DFT results

Crystal  Symmetry  System  measured  Method  Result
Hf2RuAl3  P63/mmc  -  -  LDA (VWN)  density of states within about 0.4 eV of the Fermi level 0.775 states/eV per atom
Sc4Hf2TlIn  P4/mmm  +1.5% biaxial strain in the (001) plane  -  TM  density of states within about 0.4 eV of the Fermi level 1.011 states/eV per atom
ScCoC  P42/mmc  spins alternating (100) planes  -  DFT-r2SCAN  density of states within about 0.4 eV of the Fermi level 0.431 states/eV per atom
CuTi4Te8  F-43m  -  -  DFT-PBEsol  density of states within about 0.4 eV of the Fermi level 0.710 states/eV per atom; shear modulus (Hill average) 19.68 GPa; Young's modulus (Hill average) 52.42 GPa; elastic constant C11 78.23 GPa; elastic constant C12 38.89 GPa; elastic constant C44 19.68 GPa
WNbZr10  P-1  -  -  DFT-HSE06  density of states within about 0.4 eV of the Fermi level 1.068 states/eV per atom
Ni3PdPt3Fe7  P4mm  at the lattice parameters of Fe7Co3PdNi3  -  rev-vdW-DF2  density of states within about 0.4 eV of the Fermi level 0.963 states/eV per atom; spin polarisation near the Fermi level -31.63 %; largest spin moment on one atom 2.638 μB
lacunar spinel GaNb4S8  -  2 GPa  -  GFN1-xTB (tight binding)  density of states within about 0.4 eV of the Fermi level 0.856 states/eV per atom
ZrCrN2  C2/m  ↑↑ spin arrangement  -  SOGGA  density of states within about 0.4 eV of the Fermi level 0.322 states/eV per atom; spin polarisation near the Fermi level -25.76 %; largest spin moment on one atom 2.211 μB
Ru2VO6  P-421m  -  -  rMS-RPBEl  density of states within about 0.4 eV of the Fermi level 0.463 states/eV per atom
ZnMn  P4/mmm  collinear up-up-down state  Mn0.50Zn0.50 (alloy, β1, CsCl type, Pm-3m): ordered moment 3.4 μB (for Mn, canted, total Mn moment, neutron diffraction)  WC  density of states within about 0.4 eV of the Fermi level 1.009 states/eV per atom; spin polarisation near the Fermi level -18.90 %; largest spin moment on one atom 2.927 μB; energy relative to the parallel start 114.2 meV per Mn atom
R-phase TiNi  P-3  under uniaxial strain of +1% in the [0001] direction, other dimensions fixed  -  DFT-r2SCAN  density of states within about 0.4 eV of the Fermi level 1.079 states/eV per atom; energy relative to the unstrained cell 0.823 meV/atom; uniaxial stress, positive in tension 1.968 GPa
Sn2NbTaZrHf  Aem2  -  -  DFT-HSE06  density of states within about 0.4 eV of the Fermi level 0.420 states/eV per atom
Mn2Ba3O3S4  P63  at the lattice parameters of Ba3V2O3S4  -  DFT-r2SCAN  density of states within about 0.4 eV of the Fermi level 0.185 states/eV per atom; spin polarisation near the Fermi level 99.45 %; largest spin moment on one atom 3.840 μB
Hf4CoGa  P4/mcc  -  -  DFT-r2SCAN  density of states within about 0.4 eV of the Fermi level 1.073 states/eV per atom
Pb3CGe2  P-4m2  -  -  r²SCAN-L  density of states within about 0.4 eV of the Fermi level 0.263 states/eV per atom
Mo6Ti7  R-3m  biaxially strained by -0.75% in the (0001) plane  -  DFT-r2SCAN  density of states within about 0.4 eV of the Fermi level 0.985 states/eV per atom; energy relative to the unstrained cell 2.239 meV/atom; mean in-plane stress, positive in tension -2.494 GPa
PtSe2O6F2  P-3  -  -  LDA (VWN)  density of states within about 0.4 eV of the Fermi level 0.397 states/eV per atom
TaPd3TeSe7  Pm  under uniaxial strain of -2.4% in the [001] direction  -  r²SCAN+D3(BJ)  density of states within about 0.4 eV of the Fermi level 0.404 states/eV per atom
Al3Ti3CN5  P3m1  -  -  TASK  density of states within about 0.4 eV of the Fermi level 0.179 states/eV per atom
LaCoGe  P4/nmm  no spin  -  OFR2  density of states within about 0.4 eV of the Fermi level 0.904 states/eV per atom
Pt2Zr2Se5Te3  Pm  under uniaxial strain of -1.6% in the [100] direction  -  DFT (LDA)  density of states within about 0.4 eV of the Fermi level 0.282 states/eV per atom
Ru2FeNb3Ti6  Cmmm  -  -  DFT-HSE06  density of states within about 0.4 eV of the Fermi level 0.590 states/eV per atom
RuCrMo2N4  P3m1  P3m1 ordering, 4% unlike pairs  -  rMS-RPBEl  density of states within about 0.4 eV of the Fermi level 0.578 states/eV per atom
Ga2Rh2ZrHfMg2  P-4m2  P-4m2 ordering, 100% unlike pairs  -  WC  density of states within about 0.4 eV of the Fermi level 0.453 states/eV per atom
Au3Cr  P63/mmc  ↑↑↓↓ spin order  -  optB86b-vdW  density of states within about 0.4 eV of the Fermi level 0.489 states/eV per atom; largest spin moment on one atom 3.705 μB; energy relative to the parallel start -70.61 meV per Cr atom
In2SbAs  P-6m2  at 2 GPa  -  DFT-HSE06  density of states within about 0.4 eV of the Fermi level 0.332 states/eV per atom
Hf3MoS5Te3  P3m1  -  -  MS-PBEl  density of states within about 0.4 eV of the Fermi level 0.394 states/eV per atom
La2Fe17  R-3m  -  -  DFT-r2SCAN  density of states within about 0.4 eV of the Fermi level 0.681 states/eV per atom; spin polarisation near the Fermi level -56.08 %; largest spin moment on one atom 2.724 μB
CuAuSb  P213  -  -  DFT-r2SCAN  density of states within about 0.4 eV of the Fermi level 0.403 states/eV per atom
Ta2WCo9  R3m  +0.5% biaxial strain in the (10-10) plane  -  DFT-r2SCAN  density of states within about 0.4 eV of the Fermi level 0.834 states/eV per atom; energy relative to the unstrained cell 0.907 meV/atom; mean in-plane stress, positive in tension 2.663 GPa
Fe5Ga7  I4mm  on the lattice of Fe5Sn7  -  DFT-r2SCAN  density of states within about 0.4 eV of the Fermi level 0.507 states/eV per atom; spin polarisation near the Fermi level -27.74 %; largest spin moment on one atom 2.940 μB
C8H6N2O2Te4  P-1  -  -  TASK  density of states within about 0.4 eV of the Fermi level 0.080 states/eV per atom